DFT results

With hybrid DFT (HSE06), we obtain for the Mo_Ta⁰ defect in tetragonal Mo₃Ta₂ [I4/mmm] (supercell of 25 atoms) a density of states within about 0.4 eV of the Fermi level of 0.421 states/eV per atom.

Calculations on the (010) surface of Mg2ZrIr3 [Cmmm] (20.1 Å film) with optB88-vdW (remark: doubtful: it includes the strain energy of another functional's geometry) yield a surface energy of 2.2 J/m2.